First-principles data

tetragonal germania, substitutional Ni on the Ge site, in its lowest form at each charge by DD-r2SCAN (remark: not checked against measurements) -> relaxation volume (charge -2, Fermi level at the valence band top) 6.5 Å³, relaxation volume (charge -2, Fermi level at the conduction band bottom) -10.2 Å³
amorphous SiO2 with 4.1 OH per nm², Si atom (in a molecule with no bond to the surface; bonded to N and 3 C) of intact adsorbed SiMe3(NMe2), coverage 0.69 per nm² by PBEsol ΔSCF on r2SCAN+rVV10 geometries (remark: its lab check passed, but had no case like this; one small patch, and a learned potential made the glass; the surface is metastable, as it has a lower form) -> core-level Si 2p3/2 binding energy (from the vacuum level of the adsorbate-free surface, calibrated to one measured line) 105.94 eV, core-level Si 2p3/2 binding-energy shift (relative to the substrate's own line) -2.64 eV
Pt(CH3)(CO)2* → Pt(CH3)(CO)* + CO* reaction on silicon-terminated PtSi(011) (axes b < a < c) by optB88-vdW//rev-vdW-DF2 (remark: this method puts whole depositions too far uphill; a pose with a barely broken bond is lower) -> reaction energy (each species adsorbed separately) -0.07 eV
a-In-Ga-O (cation ratio In:Ga = 1:1), In atom (bonded to 5 O; 3.92 Å from the defect) at an O vacancy holding two H (charge 0; as two H on metals; the missing O was bonded to 2 In and 1 Ga; nearest metals Ga at 1.9 Å, In at 2.1 Å, In at 2.2 Å, Ga at 3.6 Å and In at 3.7 Å) by HSE06 on r2SCAN geometries (remark: such values missed their lab check, which had only other elements; a learned potential made the glass; the sign means little, as η is near 1) -> quadrupole coupling C_Q of ¹¹⁵In 161 MHz
pseudomorphic Pd on W(110) by RPBE (remark: the same calculation in r2SCAN+rVV10 missed its lab check on wetting) -> binding energy per atom of the first monolayer against free atoms (positive if bound) 4.03 eV, energy per atom to bury the first monolayer under the substrate's top layer 1.34 eV
an adlayer of CH3C on Si-terminated C54-TiSi2(111), 1.36 nm² cell by optB88-vdW//rev-vdW-DF2 (remark: not checked against measurements; the surface itself rearranges; at best metastable in rev-vdW-DF2) -> mean formation energy per adsorbate (10.3 per nm², against CH4(g) and H2(g)) 2.31 eV
a free-standing (101) film of 8 cation layers cut from non-polar orthorhombic (Pbcn) ZrO2, indexed on a 5.0 × 5.6 × 5.2 Å cell, bare by HSE06 on r2SCAN+rVV10 geometries (remark: not checked against measurements) -> energy of the crystal that it was cut from relative to the bulk monoclinic (P21/c) phase 112.1 meV per cation
a-InGaZnO4 at a low density of 5.24 g/cm³, O atom (bonded to 1 In and 2 Zn; 3.99 Å from the defect) at interstitial H (charge +1; as a hydroxyl; nearest metals Ga at 2.4 Å, Zn at 2.7 Å, Zn at 2.9 Å, Zn at 2.9 Å and Ga at 3.1 Å) by HSE06 on r2SCAN geometries (remark: such values missed their lab check; a learned potential made the glass; the sign means little, as η is near 1) -> quadrupole coupling C_Q of ¹⁷O 5.26 MHz